DFT results

r2SCAN run on CrGaBr2F (P4/mmm), spins alternating (110) planes (remark: doubtful: it includes the strain energy of another functional's geometry) finished: energy relative to the ferromagnetic start = 76.38 meV per Cr atom